Calculated properties

We ran r2SCAN+rVV10 on the reaction GaCl3(g) → GaCl2* + Cl* (dissociative adsorption; GaCl2 goes to the N atom and Cl to the Al atom) at two bonded surface atoms (bare Al and bare N) on clean AlN(10-10) (1.23 nm² cell) and found that its zero-point energy correction to the adsorption energy before reaction is 0.02 eV and its change in the product's energy relative to the separated reactants on including ZPE is 0.02 eV. When the etch step HCl(g) → Cl (on 2 Cu) + H (on 3 Cu) (HCl breaking its H-Cl bond) on clean Cu(110) (1.08 nm² surface cell) is calculated with r2SCAN+rVV10, the zero-point correction to the adsorption energy before reaction is 0 eV and the zero-point correction to ΔE$_r$, infinitely separated reactants to product is 0.01 eV. We ran r2SCAN+rVV10 on the etch step (*Ge)(*Si)SiF2 + F2(g) → (*Si)SiF3 + *GeF (F2 breaking the Si-Ge back bond; once the site has reacted with 1 F2; Ge in place of one of the site's Si neighbours) on Si(100)-(2×1), with one F on each dimer atom (1.18 nm² cell) and found that its zero-point correction to the adsorption energy before reaction is 0.02 eV. When the reaction (O)2AlEt* + H2O → (O)2Al(OH)* + C2H6 (co-reactant's ligand exchange; following O-H* + AlEt3 → O-AlEt2* + C2H6 and then O-H* + O-AlEt2* → (O)2AlEt* + C2H6; the grafted Al is bonded to one Al, two O and one OH of the surface) on hydroxylated α-Al$_2$O$_3$ substrate, (0001) face, bridging OH site density 15.3 nm⁻² (1.37 nm² surface cell) is calculated with r2SCAN+rVV10, the zero-point energy correction to the adsorption energy before reaction is 0.09 eV and the ΔZPE of reaction (separated reactants → separated products) is 0.07 eV. When the reaction SiH2Cl2(g) → SiH2Cl* + Cl* (dissociative adsorption) at two neighbouring atoms of a step's edge (bare C and bare C) on otherwise hydrogen-terminated 4H-SiC(0001) surface with steps one bilayer high (2.62 nm² surface cell) is calculated with r2SCAN+rVV10, the zero-point energy correction to the adsorption energy before reaction is 0.01 eV and the change in the product's energy relative to the separated reactants on including ZPE is 0.08 eV. We ran r2SCAN+rVV10 on the reaction MoCl5 → MoCl4* + Cl* (dissociative adsorption) on monolayer h-BN (1.35 nm² supercell) and found that its zero-point energy correction to the adsorption energy before reaction is 0.02 eV. We ran r2SCAN+rVV10 on the etch step (*Si)SiF3 + HF(g) → *SiH + SiF4(g) (HF breaking the last Si-Si back bond; once the site has reacted with 2 F2) on Si$_{0.5}$Ge$_{0.5}$(100)-(2×1) with one F per dimer atom (starting site geometry: one Si bound to F (1.56 Å), F (1.59 Å), F (1.60 Å) and Si (2.34 Å), cell area: 1.22 nm²) (remark: one random arrangement of the alloy) and found that its zero-point correction to the adsorption energy before reaction is 0.07 eV and its ΔZPE of reaction (separated reactants → separated products) is 0.01 eV. We ran r2SCAN+rVV10 on the etch step (*O)3SiF + HCl(g) → (*O)2SiClF + *OH (HCl breaking the Si-O back bond) on amorphous SiO$_2$ surface bearing 1.4 free OH groups per square nanometer (Si site with initial bond lengths Si-F 1.58 Å and Si-O 1.63, 1.63, 1.65 Å, breaking the 1.65 Å bond, 1.45 nm² cell) (remark: one patch of a glass that a learned potential made; one site of one small amorphous model; the surface is metastable, as it has a lower form) and found that its ZPE correction to the reactant adsorption energy is 0.06 eV. We ran r2SCAN+rVV10 on the reaction Hf(NMe2)4 → Hf(NMe2)3* + NMe2* (dissociative adsorption) on pristine GaAs(110) surface (1.35 nm² surface cell) and found that its zero-point energy correction to the adsorption energy before reaction is 0.06 eV and its change in the product's energy relative to the separated reactants on including ZPE is 0.03 eV. When the reaction Hf(NMe2)4 → Hf(NMe2)3* + NMe2* (dissociative adsorption) on pristine InAs(110) surface (1.57 nm² surface cell) is calculated with r2SCAN+rVV10, the zero-point energy correction to the adsorption energy before reaction is 0.01 eV. We ran r2SCAN+rVV10 on the etch step *HfF + HF(g) → *HfF-F + H (on 1 O) (HF splitting its H-F bond; once the site has reacted with 1 HF) on clean m-HfO$_2$(001) (1.06 nm² surface cell) (remark: the surface is metastable, as it has a lower form) and found that its zero-point correction to the adsorption energy before reaction is 0.07 eV and its zero-point correction to ΔE$_r$, infinitely separated reactants to product is 0.12 eV. When the etch step HBr(g) → Br (on 1 Ga) + H (on 1 OH) (HBr splitting its H-Br bond, starting over Ga and O) on hydroxylated β-Ga2O3(010), with 5.8 terminal OH and 5.8 bridging OH per nm² (1.37 nm² surface cell) is calculated with r2SCAN+rVV10, the ZPE correction to the reactant adsorption energy is 0.04 eV and the zero-point term in the energy of reaction, referenced to the separated reactants is 0.18 eV. When the etch step *Ga + *OH + HBr(g) → *Ga-Br + H2O(g) (HBr turning OH into H2O, with its Br going to Ga) on amorphous InGaZnO4 with 6.9 OH per nm² (1.16 nm² cell) is calculated with r2SCAN+rVV10 (remark: one patch of a glass that a learned potential made; the surface is metastable, as it has a lower form), the zero-point correction to the adsorption energy before reaction is 0.04 eV and the ΔZPE of reaction (separated reactants → separated products) is 0.06 eV. We ran r2SCAN+rVV10 on the etch step COF2(g) → COF (on 1 O and 1 Zr) + F (on 1 Zr) (COF2 breaking its C-F bond) on clean monoclinic ZrO$_2$(-111) surface (1.33 nm² surface cell) and found that its ZPE correction to the reactant adsorption energy is 0.03 eV and its zero-point term in the energy of reaction, referenced to the separated reactants is 0.07 eV. When the reaction RuCp2 → Ru(C5H5)* + C5H5* (dissociative adsorption) on pristine TiN(100) surface (1.16 nm² surface cell) is calculated with r2SCAN+rVV10 (remark: its electronic state is in doubt), the zero-point energy correction to the adsorption energy before reaction is 0.00 eV. We ran r2SCAN+rVV10 on the etch step SF6(g) → 2 F (each on 1 Al) + SF4 (on 1 Ni), where the SF4 is held only through its F, with no bond from its S to the surface (SF6 breaking its S-F bond) on bare NiAl(110) (0.92 nm² cell) and found that its zero-point correction to the adsorption energy before reaction is 0.01 eV and its zero-point correction to ΔE$_r$, infinitely separated reactants to product is -0.14 eV.